Calculated properties

PBEsol+D3(BJ) run on antifluorite Rb2S, under 2 GPa pressure finished: calculated minimum direct band gap = 2.776 eV